At the r²SCAN level, an O atom (bonded to 3 In and 1 Ga; 2.94 Å from the defect) at an O vacancy (charge 0; the missing O was bonded to 2 In and 1 Ga; nearest metals Ga at 1.6 Å, In at 1.9 Å, In at 2.6 Å, In at 3.5 Å and In at 3.7 Å) in a-In–Ga–Zn–O with cation ratio In:Ga:Zn = 3:1:1 (remark: not checked against measurements; a learned potential made the glass; it may ionize in a larger cell; with the core hole its sign may differ) shows an initial-state O 1s binding-energy shift (relative to its element's mean in the defect-free film) of -0.07 eV and an initial-state O 1s binding-energy shift (relative to the same atom without the defect) of 0.02 eV.
At the r²SCAN level, an O atom (bonded to 1 In, 1 Ga and 1 Zn; 2.88 Å from the defect) at an O vacancy (charge 0; the missing O was bonded to 2 Ga and 1 Zn; nearest metals Zn at 1.5 Å, Ga at 1.5 Å, Ga at 2.6 Å, In at 3.3 Å and In at 3.8 Å) in InGaZnO4 in a low-density amorphous state at 5.24 g/cm³ (remark: not checked against measurements; a learned potential made the glass; includes a lasting rearrangement of the glass; with the core hole its sign may differ) shows an initial-state O 1s binding-energy shift (relative to its element's mean in the defect-free film) of 0.00 eV and an initial-state O 1s binding-energy shift (relative to the same atom without the defect) of -0.25 eV.
At the r²SCAN level, an O atom (bonded to 2 In and 2 Zn; 3.49 Å from the defect) at an O vacancy (charge 0; the missing O was bonded to 3 In and 1 Zn; nearest metals In at 1.5 Å, Zn at 1.8 Å, In at 2.3 Å, In at 2.9 Å and Zn at 3.3 Å) in a-In–Ga–Zn–O with cation ratio In:Ga:Zn = 5:1:6 (remark: not checked against measurements; a learned potential made the glass; with the core hole its sign may differ) shows an initial-state O 1s binding-energy shift (relative to its element's mean in the defect-free film) of 0.41 eV and an initial-state O 1s binding-energy shift (relative to the same atom without the defect) of 0.08 eV.
According to r²SCAN, an O atom (neighbours Ga at 1.80 Å (which has 4 O), Ga at 1.82 Å (5 O), Ga at 2.26 Å (5 O); 2.73 Å from the defect) at interstitial H (charge -1; as H on metal; nearest metals Ga at 1.7 Å, Ga at 2.0 Å, Ga at 2.2 Å, Ga at 2.7 Å and Ga at 2.9 Å) in amorphous GaZnO_x (Ga/Zn = 5/1) (remark: not checked against measurements; a learned potential made the glass; usually not the lowest form at this charge; without the cell's charged background, about 0.2 eV higher per unit of positive charge; with the core hole its sign may differ) has an initial-state O 1s binding-energy shift (relative to its element's mean in the defect-free film) of -0.55 eV and an initial-state O 1s binding-energy shift (relative to the same atom without the defect) of 0.53 eV.
According to r²SCAN, an O atom (bonded to 4 In; 2.99 Å from the defect) at an O vacancy (charge +2; the missing O was bonded to 3 In; nearest metals In at 2.5 Å, In at 2.9 Å, In at 3.2 Å, In at 3.6 Å and In at 3.8 Å) in In2O3 (amorphous) (remark: not checked against measurements; a learned potential made the glass; includes a lasting rearrangement of the glass; without the cell's charged background, about 0.2 eV higher per unit of positive charge; with the core hole its sign may differ) has an initial-state O 1s binding-energy shift (relative to its element's mean in the defect-free film) of 0.18 eV and an initial-state O 1s binding-energy shift (relative to the same atom without the defect) of 0.24 eV.
According to r²SCAN, an O atom (bonded to 2 In and 1 Ga; to 1 In and 2 Ga without the defect; 2.77 Å from the defect) at an O vacancy holding one H (charge -1; as H on metal; the missing O was bonded to 3 In and 1 Ga; nearest metals In at 2.1 Å, Ga at 2.2 Å, In at 2.5 Å, In at 2.7 Å and In at 3.7 Å) in amorphous In-Ga oxide (In:Ga = 3:1) (remark: not checked against measurements; a learned potential made the glass; it may ionize in a larger cell; metals trap two of the electrons, and in HSE06 such forms are almost never as stable as charge +1; without the cell's charged background, about 0.2 eV higher per unit of positive charge; with the core hole its sign may differ) has an initial-state O 1s binding-energy shift (relative to its element's mean in the defect-free film) of 0.05 eV and an initial-state O 1s binding-energy shift (relative to the same atom without the defect) of -0.56 eV.